First-principles data

r2SCAN+rVV10//rev-vdW-DF2 gives the reaction Ru(dmbd)(CO)3* + O* → Ru(CH3C(CH)C(CH2)CH3)(CO)3* + OH* on Ru(10-15) precovered with 5.9 O per nm² (1.69 nm² cell, dmbd: 2,3-dimethylbutadiene) (remark: the same calculation in rev-vdW-DF2 missed its lab check on clean surfaces' barriers; the layer rearranges into a higher form than its reference, and a lower one may exist; the search may have missed a lower arrangement of the layer; the clean surface was searched harder than the layer; only an estimate, as no saddle converged; it binds differently on the clean surface; the clean surface's cell may differ in width) an E$_{TS}$(covered) − E$_{TS}$(clean), both relative to the gas phase of 2.68 eV. PBEsol on HSE06 geometries gives Ga on Ge's site next to a vacancy of O in rutile GeO2 (P42/mnm) (charge 0, spin 1/2, about Cs symmetry, nucleus: Ga with 5 O at 1.86 to 1.95 Å, part of the defect, 2.95 Å from the atom with the most spin) (remark: this charge is never the stable one; the isotropic part lacks core polarization) a Fermi contact term for ⁶⁹Ga of 195 MHz and a ⁶⁹Ga anisotropic hyperfine parameter b (A∥ = a + 2b) of 9.04 MHz. HSE06 predicts that nitrogen at an interstitial site (N$_{i}$) in ZnO (zinc(II) oxide) (charge 0, spin 1/2, about Cs symmetry, nucleus: N with 1 O at 1.36 Å and 2 Zn at 1.93 to 1.94 Å, part of the defect and with the most spin) has an a$_{iso}$(¹⁴N) of 31.6 MHz, an axial part b of the ¹⁴N hyperfine interaction (A∥ = a$_{iso}$ + 2b) of 38.3 MHz, an e²Qq/h (¹⁴N) of -5.91 MHz, an electric field gradient asymmetry parameter of 0.56, a local spin population from Voronoi analysis of 0.747 electrons and a PAW-sphere s spin population of the atom of 0.020 electrons. HSE06 ΔSCF on r2SCAN+rVV10 geometries gives an O atom (bonded to H and O) of intact adsorbed H2O2 on bare In0.5Ga0.5As(110) (coverage 0.69 per nm²) (remark: its lab check passed, but had no case like this; the alloy is an ordered stand-in; at best metastable, as a reacted form is lower; less sure, as electrons probably drifted into a level that the hole pulls down) an O 1s core ionization energy (relative to the vacuum level of the surface with no adsorbate, calibrated using one experimental peak) of 538.06 eV. RPBE//rev-vdW-DF2 predicts that MoCl$_4$ adsorbed on the silicon-terminated (112) face of tetragonal MoSi$_2$ already covered with 8.1 chlorine atoms per square nanometer (A = 1.24 nm²) (remark: the same calculation in rev-vdW-DF2 missed its lab check on clean surfaces; the surface itself rearranges; it may split as it lands; the layer has a lower arrangement that the search missed; may include a further rebuilding of the surface; it binds differently on the clean surface) has a change in adsorption energy relative to the clean surface (positive = weaker binding) of 1.36 eV. harmonic transition-state theory on rev-vdW-DF2 predicts that the SiH$_3$CH$_3$* → SiH$_2$CH$_3$* + H* step on Si-terminated NbSi$_2$(10$\bar{1}$2) at a N(CH$_3$)$_2$ precoverage of 3.9 nm⁻² (A = 1.53 nm²) (remark: this method missed its lab check on clean surfaces' barriers; an adsorbed state may be short-lived; the layer rearranges into a higher form than its reference, and a lower one may exist) has a 200 °C forward rate constant, log10(k/s⁻¹) of 9.1, a 300 °C forward rate constant, log10(k/s⁻¹) of 9.4 and a 400 °C forward rate constant, log10(k/s⁻¹) of 9.6. HSE06 predicts that the complex formed by a phosphorus atom occupying a silicon lattice site and a native oxygen interstitial (P$_{Si}$–O$_{i}$) in α-quartz silicon dioxide (total spin moment of 1 μB in the 0 charge state and 0 μB in the -1 charge state, with a metastable structure in the 0 charge state) (remark: such barriers missed their lab check, and real ones can be far lower) has a classical electron capture barrier at charge 0 from the configuration coordinate diagram of 1.52 eV, an activation barrier for capture of an electron at charge 0, Marcus model of 1.00 eV and an E$_b$ (Marcus), hole capture, q = -1 of 0.07 eV. transition-state theory on r2SCAN+rVV10 predicts that the reaction Ge-Se + H2O → Ge-OH + H-Se of one molecule with one Ge-Se bond in GeSe$_2$ in the amorphous state (attack at the Ge of one GeSe4 unit, 2.39 Å bond taken as typical, leaving Se shared by 2 Ge with a bridging angle of 78°) (remark: not checked against measurements; a learned potential made the glass; the highest of 2 saddles; no tunnelling or back reaction) has a log10(A/s⁻¹) at 25 °C (ZPE term included in A) of 10.7, a log10 of the reaction rate constant k in s⁻¹ at 400 °C, starting from the molecular precursor state beside the bond of -0.8, a base-10 logarithm of the per-bond reaction rate in s⁻¹ under equilibrium with the gas phase (p = 1 bar, T = 400 °C) of -3.8, a log10(A/s⁻¹) at 400 °C (ZPE term included in A) of 10.2, a log10 of the reaction rate constant k in s⁻¹ at 900 °C, starting from the molecular precursor state beside the bond of 3.6 and a base-10 logarithm of the per-bond reaction rate in s⁻¹ under equilibrium with the gas phase (p = 1 bar, T = 900 °C) of -0.2. harmonic transition-state theory on optB88-vdW//rev-vdW-DF2 predicts that Al(CH$_3$)$_2$F* → Al(CH$_3$)F* + CH$_3$* on Rh(100) (remark: the same calculation in rev-vdW-DF2 missed its lab check on barriers; no saddle, as the path falls straight to the products; a reactant or product has no intact minimum) has a log10(k$_{rev}$/s⁻¹) at 300 °C, per site at unit coverages of 4.5. r2SCAN+rVV10 gives polar o-Hf$_{0.5}$Zr$_{0.5}$O$_2$ with 6.25% of the cations replaced by Ho and 1.56% of the O sites left vacant as compensation (fully relaxed, one Hf$_{15}$Zr$_{15}$Ho$_2$O$_{63}$ SQS, uniform shift-across (SA) switching path through Pbcm, O passing through the cation planes) (remark: 4f levels left out) a volume per cation at the transition state of 33.12 Å³ and a calculated band gap (at the transition state) of 3.80 eV. r2SCAN predicts that an interstitial N2 molecule in amorphous Ga-Zn oxide (Ga:Zn = 1:1) (charge 0, as an N2 molecule, with N bonded to Zn at 2.42 Å, and N bonded to no metal) (remark: a learned potential made the glass) has a N–N bond distance of 1.096 Å, a highest harmonic frequency from a partial Hessian of the defect atoms only of 2361 cm⁻¹ and a mean atoms-in-molecules (AIM) charge of that nitrogen of -0.04 e. r2SCAN + T-matrix and Boltzmann transport predicts that aluminum at an interstitial site (Al$_{i}$) in c-boron nitride (q = +1, without phonon-carrier scattering) (remark: this method missed its lab check on dopants that give free carriers; the defect's scattering is probably a little low; rough, as it's largely extrapolated to long waves) has a phononic thermal conductivity at 300 K with 1 × 10²¹ defects per cubic centimetre of 63.2 W/(m K). r2SCAN gives one impact of a neutral 25 eV Xe atom on adsorbate-free Cu(111) (perpendicular incidence, nominal impact point 0.1 Å from the topmost Cu, incidence axis 0.10 Å from Cu in the top layer and 1.36 Å from Cu 2.1 Å below that layer, T$_s$ = 0 K, evaluated at the projectile's force maximum) (remark: not checked against measurements; one trajectory, not a mean) a system potential energy measured from that of the unperturbed target and the free projectile of 9.54 eV. optB88-vdW//rev-vdW-DF2 gives the TiBr$_4$* → TiBr$_3$* + Br* step on Al-terminated Al$_3$Ti(110) at a CH$_3$CH(CH$_2$)CH$_3$ precoverage of 3.6 nm⁻² (A = 1.4 nm²) (remark: the same calculation in rev-vdW-DF2 missed its lab check on clean surfaces' barriers; the layer rearranges into a higher form than its reference, and a lower one may exist) an apparent activation barrier, referenced to the gas-phase reactant of 0.37 eV. HSE06 on r2SCAN geometries predicts that GaAs (F-43m) at 6.25% Hf occupancy of the Ga site (1.4×10²¹ Hf atoms per cm³) (periodic dopants in the neutral charge state, lattice vectors of the r2SCAN-relaxed undoped host, spin-orbit effects omitted) (remark: not checked against measurements) has an average energy above E$_V$ of the second-lowest majority-spin Hf d-derived level in the CB of 1.97 eV, a second-lowest majority-spin Hf d conduction-band level bottom above the VBM of 1.97 eV, a top of the second-lowest majority-spin Hf d level in the conduction band above the valence band edge of 1.97 eV, a filling of the second-lowest majority-spin Hf d level in the conduction band of 0.0 % and a second-lowest majority-spin Hf d conduction-band level weight on Hf of 65 %. r2SCAN ΔSCF on r2SCAN+rVV10 geometries gives an N atom (in C8H20N2Si; bonded to 2 C and Si) of reacted SiH2(NEt2)2 (split into C8H20N2Si (on Ir) and 2 × H (on Ir)) on bare Ir(111) (coverage 0.63 per nm²) (remark: its lab check passed, but had no case like this; other products may be lower) a N 1s core-level binding energy relative to E$_F$ (calibrated against one experimental peak) of 398.02 eV. HSE06+D3(BJ)//r2SCAN+rVV10 predicts that a cluster of 4 Sn atoms on a single layer of 1T-PtSe$_2$ (without surface reaction) (remark: the same calculation in r2SCAN+rVV10 missed its lab check; the program warned about an electronic state) has a heaped or upright form energy, taken relative to the flat-lying form of 0.59 eV. RPBE gives a single Ir adatom on the Pt(111) surface (remark: the same calculation in r2SCAN+rVV10 missed its lab check on barriers) a minimum activation energy for surface diffusion by hopping of 0.362 eV and an activation energy for adatom exchange with a surface atom of 0.934 eV. LAK with a full core hole on r2SCAN geometries predicts that a hydroxyl's O at interstitial H (charge +1) in a-InGaZnO$_4$ at a low density of 4.75 g/cm³ (remark: such values missed their lab check; a learned potential made the glass; some sites aren't minima in HSE06; some sites include a lasting rearrangement of the glass) has a spectral centroid E$_c$ of the O K-edge absorption over 528–548 eV at 1 eV broadening, calibrated using the measured ZnO peak and averaged over the 3 sites with 2 In + 1 Ga coordination of 539.57 eV, a mean O K-edge centroid energy for O bonded to 3 In (3 sites, 528–548 eV window, 1 eV broadening, calibrated against the experimental ZnO peak) of 539.13 eV, a spectral centroid E$_c$ of the O K-edge absorption over 528–548 eV at 1 eV broadening, calibrated using the measured ZnO peak and averaged over the 3 sites with 1 In + 1 Ga coordination of 539.29 eV, a mean O K-edge centroid energy for O bonded to 1 In, 1 Ga and 1 Zn (4 sites, 528–548 eV window, 1 eV broadening, calibrated against the experimental ZnO peak) of 539.13 eV and a spectral centroid E$_c$ of the O K-edge absorption over 528–548 eV at 1 eV broadening, calibrated using the measured ZnO peak and averaged over the 7 sites with 1 In + 2 Zn coordination of 539.24 eV. r2SCAN+rVV10 gives a loss peak (mostly the N-H stretch of weakly hydrogen-bonded NH bonded to two Si) in the infrared difference spectrum (after less before, reacting groups only, field normal to the surface, 20 cm-1 line width) of the step N-H* + Ru(EtCp)(dmpd) → N-Ru(EtCp)* + Hdmpd (dmpd = 2,4-dimethylpentadienyl) on β-Si3N4(0001) with 6.0 NH2 and 6.0 NH per nm² (1.5 nm² cell) (remark: such values missed their lab check in r2SCAN+rVV10; the product may have lower forms) a harmonic vibrational wavenumber ν̃ of 3391 cm⁻¹. PBEsol on HSE06 geometries predicts that an osmium atom occupying a titanium lattice site (Os$_{Ti}$) in rutile titania (P4$_2$/mnm) (charge +1, spin 3/2, about D2h symmetry, nucleus: O with 3 Ti at 1.89 to 2.01 Å, 4.61 Å from the atom with the most spin, mean of 4 alike) has an isotropic hyperfine interaction with the oxygen-17 nucleus of -0.32 MHz, a uniaxial hyperfine constant b of the oxygen-17 nucleus (A∥ = a + 2b) of -0.22 MHz and a local spin population from Voronoi analysis of 0.003 electrons. HSE06 on r2SCAN geometries predicts that an O atom (bonded to 3 In and 1 Ga; 2.89 Å from the defect) at interstitial H (charge -1; as a hydroxyl; nearest metals Ga at 2.6 Å, In at 2.7 Å, In at 2.9 Å, In at 2.9 Å and Ga at 2.9 Å) in In-Ga-O in the amorphous phase (In:Ga at. ratio 1:1) (remark: such values missed their lab check; a learned potential made the glass; metals trap two of the electrons, and in HSE06 such forms are almost never as stable as charge +1) has a ¹⁷O QCC (C_Q) of 3.37 MHz. LAK on r2SCAN geometries gives an O atom (neighbours Zn at 1.88 Å (which has 4 O), In at 2.06 Å (3 O), In at 2.14 Å (5 O); 2.91 Å from the defect) at an O vacancy with one H 3.6 Å away (charge 0; as H on metal; the missing O was bonded to 2 In and 2 Zn; the metals nearest to the vacant site are In at 1.9 Å, In at 2.2 Å, Zn at 2.3 Å, Zn at 2.5 Å and In at 3.5 Å) in amorphous indium gallium zinc oxide with an atomic ratio of In:Ga:Zn = 1:1:4 (remark: a learned potential made the glass; it may ionize in a larger cell; this form is never the stable one in HSE06) an integrated s spin density within the atom's PAW sphere of 0.007 electrons and an atomic p spin population (PAW sphere) of 0.065 electrons. r2SCAN with HSE06 band edges predicts that Br on F's site in CaF2 (Fm-3m) (remark: a further charge may be stable; a charge may not be stable) has a lowest stable charge state q of -1 e.